- w-GaN:B with B at 8.33% of cation sites, (0001) film at +2% biaxial strain, one quasi-random Ga44B4N48 cell: r2SCAN+rVV10 (remark: not checked against measurements) static dielectric constant in the c-plane, strain-clamped 10.51, static dielectric tensor component ε33 at fixed strain 11.04
- wurtzite AlN with Ga on 12.5% of the cation sites and Y on 12.5% of the cation sites, stress-free, one quasi-random Al36Ga6Y6N48 cell: DFT (LDA) static dielectric constant in the c-plane, strain-clamped 9.40, static dielectric tensor component ε33 at fixed strain 11.27
- wurtzite AlN with Ca on 2.08% of the cation sites and O on 2.08% of the anion sites, stress-free, one quasi-random Al47CaN47O cell: DFT (LDA) static dielectric constant in the c-plane, strain-clamped 8.12, static dielectric tensor component ε33 at fixed strain 9.72
- AlN (wurtzite), Li content 2.08% and Hf content 4.17% of cation sites, stress-free, one quasi-random Al45Hf2LiN48 cell: hybrid DFT (HSE06) static dielectric constant in the c-plane, strain-clamped 8.03, static dielectric tensor component ε33 at fixed strain 9.86
- wurtzite Al0.67Sc0.33N with Ga on 16.7% of the cation sites, (0001) film at -1% biaxial strain, one quasi-random Al24Sc16Ga8N48 cell: DFT (r2SCAN) (remark: not checked against measurements) static dielectric constant in the c-plane, strain-clamped 9.65, static dielectric tensor component ε33 at fixed strain 12.33
- w-AlN:Gd with Gd at 8.33% of cation sites, (0001) film at +2% biaxial strain, one quasi-random Al44Gd4N48 cell: DFT (r2SCAN) (remark: not checked against measurements) static dielectric constant in the c-plane, strain-clamped 8.98, static dielectric tensor component ε33 at fixed strain 10.83
- wurtzite GaN with Mg on 8.33% of the cation sites and Hf on 8.33% of the cation sites, (0001) film at -2% biaxial strain, one quasi-random Ga40Mg4Hf4N48 cell: DFT (r2SCAN) (remark: not checked against measurements) static dielectric constant in the c-plane, strain-clamped 9.48, static dielectric tensor component ε33 at fixed strain 11.33
- w-AlN:La with La at 8.33% of cation sites, (0001) film at -2% biaxial strain, one quasi-random Al44La4N48 cell: DFT (r2SCAN) (remark: not checked against measurements) static dielectric constant in the c-plane, strain-clamped 9.17, static dielectric tensor component ε33 at fixed strain 11.05
- w-GaN:Gd with Gd at 8.33% of cation sites, (0001) film at 0% biaxial strain, one quasi-random Ga44Gd4N48 cell: DFT (r2SCAN) (remark: not checked against measurements) static dielectric constant in the c-plane, strain-clamped 10.29, static dielectric tensor component ε33 at fixed strain 11.71
- wurtzite ZnO with Be on 33.3% of the cation sites, stress-free, one quasi-random Zn32Be16O48 cell: DFT (r2SCAN) (remark: not checked against measurements) static dielectric constant in the c-plane, strain-clamped 8.85, static dielectric tensor component ε33 at fixed strain 10.25
- wurtzite AlN with Ca on 16.7% of the cation sites and Sn on 16.7% of the cation sites, stress-free, one quasi-random Al32Ca8Sn8N48 cell: r2SCAN+rVV10 static dielectric constant in the c-plane, strain-clamped 9.48, static dielectric tensor component ε33 at fixed strain 11.15
- wurtzite GaN with Sc on 8.33% of the cation sites, stress-free, one quasi-random Ga44Sc4N48 cell: r2SCAN+rVV10 (remark: not checked against measurements) static dielectric constant in the c-plane, strain-clamped 9.84, static dielectric tensor component ε33 at fixed strain 11.10
- wurtzite-type GaN containing 4.17 at.% substitutional phosphorus on an anion basis, stress-free, Ga48P2N46 cell: hybrid DFT (HSE06) (remark: not checked against measurements) static dielectric constant in the c-plane, strain-clamped 9.56, static dielectric tensor component ε33 at fixed strain 10.72
- AlN (wurtzite), Sr content 4.17% and Sn content 4.17% of cation sites, stress-free, one quasi-random Al44Sr2Sn2N48 cell: DFT (r2SCAN) static dielectric constant in the c-plane, strain-clamped 8.32, static dielectric tensor component ε33 at fixed strain 10.56
- w-Al0.67Sc0.33N:Y with Y at 16.7% of cation sites, (0001) film at +1% biaxial strain, one quasi-random Al24Sc16Y8N48 cell: DFT (r2SCAN) (remark: not checked against measurements) static dielectric constant in the c-plane, strain-clamped 10.85, static dielectric tensor component ε33 at fixed strain 16.85
- AlN (wurtzite), Ca content 8.33% and Si content 8.33% of cation sites, stress-free, one quasi-random Al40Ca4Si4N48 cell: hybrid DFT (HSE06) static dielectric constant in the c-plane, strain-clamped 8.32, static dielectric tensor component ε33 at fixed strain 9.87
- wurtzite ZnO, (0001) film at -3% biaxial strain: DFT (LDA) (remark: not checked against measurements) static dielectric constant in the c-plane, strain-clamped 9.08, static dielectric tensor component ε33 at fixed strain 9.55
- wurtzite Zn0.67Mg0.33O:La with 12.5% cation-site substitution and 6.25% of cation sites vacant for charge compensation, stress-free, one quasi-random Zn23Mg16La6O48 cell: DFT (PBEsol) (remark: not checked against measurements) static dielectric constant in the c-plane, strain-clamped 10.66, static dielectric tensor component ε33 at fixed strain 12.91
- AlN (wurtzite), Ca content 8.33% and Si content 8.33% of cation sites, (0001) film at 0% biaxial strain, one quasi-random Al40Ca4Si4N48 cell: DFT (LDA) (remark: not checked against measurements) static dielectric constant in the c-plane, strain-clamped 8.71, static dielectric tensor component ε33 at fixed strain 10.41
- wurtzite GaN with Sc on 33.3% of the cation sites, (0001) film at +3% biaxial strain, one quasi-random Ga32Sc16N48 cell: r2SCAN+rVV10 (remark: not checked against measurements) static dielectric constant in the c-plane, strain-clamped 11.44, static dielectric tensor component ε33 at fixed strain 15.91
- w-Al0.75Sc0.25N:Ga with Ga at 16.7% of cation sites, stress-free, one quasi-random Al28Sc12Ga8N48 cell: DFT (r2SCAN) static dielectric constant in the c-plane, strain-clamped 9.38, static dielectric tensor component ε33 at fixed strain 12.02
- ZnO (wurtzite), Li content 8.33% and Ga content 8.33% of cation sites, stress-free, one quasi-random Zn40Li4Ga4O48 cell: DFT (LDA) (remark: not checked against measurements) static dielectric constant in the c-plane, strain-clamped 9.36, static dielectric tensor component ε33 at fixed strain 10.27
- wurtzite Al0.67Sc0.33N in which Ti replaces 2.08% of the cations and C replaces 2.08% of the anions, stress-free, one quasi-random Al31Sc16TiCN47 cell: DFT (r2SCAN) static dielectric constant in the c-plane, strain-clamped 9.70, static dielectric tensor component ε33 at fixed strain 13.43
- w-AlN:B with B at 4.17% of cation sites, (0001) film at -1% biaxial strain, one quasi-random Al46B2N48 cell: DFT (PBEsol) (remark: not checked against measurements) static dielectric constant in the c-plane, strain-clamped 8.27, static dielectric tensor component ε33 at fixed strain 9.75
- wurtzite Al0.75Sc0.25N with Si on 6.25% of the cation sites and compensating vacancies on 2.08% of the cation sites, (0001) film at +1% biaxial strain, one quasi-random Al32Sc12Si3N48 cell: DFT (PBEsol) (remark: not checked against measurements) static dielectric constant in the c-plane, strain-clamped 9.96, static dielectric tensor component ε33 at fixed strain 13.83
- wurtzite AlN with Si on 6.25% of the cation sites and compensating vacancies on 2.08% of the cation sites, (0001) film at -1% biaxial strain, one quasi-random Al44Si3N48 cell: r2SCAN+rVV10 (remark: not checked against measurements) static dielectric constant in the c-plane, strain-clamped 7.77, static dielectric tensor component ε33 at fixed strain 9.13
- wurtzite GaN with Ca on 33.3% of the cation sites and Nb on 16.7% of the cation sites, stress-free, one quasi-random Ga24Ca16Nb8N48 cell: r2SCAN+rVV10 (remark: not checked against measurements) static dielectric constant in the c-plane, strain-clamped 14.09, static dielectric tensor component ε33 at fixed strain 15.24
- ZnO (wurtzite), Na content 4.17% and Ga content 4.17% of cation sites, stress-free, one quasi-random Zn44Na2Ga2O48 cell: DFT (r2SCAN) (remark: not checked against measurements) static dielectric constant in the c-plane, strain-clamped 8.68, static dielectric tensor component ε33 at fixed strain 9.56
- wurtzite Ga0.75Sc0.25N with La on 12.5% of the cation sites, stress-free, one quasi-random Ga30Sc12La6N48 cell: DFT (r2SCAN) (remark: not checked against measurements) static dielectric constant in the c-plane, strain-clamped 12.92, static dielectric tensor component ε33 at fixed strain 16.45
- w-Ga0.75Sc0.25N:In with In at 16.7% of cation sites, stress-free, one quasi-random Ga28Sc12In8N48 cell: DFT (LDA) (remark: not checked against measurements) static dielectric constant in the c-plane, strain-clamped 11.02, static dielectric tensor component ε33 at fixed strain 13.09
- wurtzite AlN with Sr on 8.33% of the cation sites and Si on 8.33% of the cation sites, stress-free, one quasi-random Al40Sr4Si4N48 cell: hybrid DFT (HSE06) static dielectric constant in the c-plane, strain-clamped 8.66, static dielectric tensor component ε33 at fixed strain 10.77
- wurtzite Al0.75Sc0.25N with C on 2.08% of the anion sites and O on 2.08% of the anion sites, stress-free, one quasi-random Al36Sc12CN46O cell: r2SCAN+rVV10 static dielectric constant in the c-plane, strain-clamped 9.06, static dielectric tensor component ε33 at fixed strain 12.84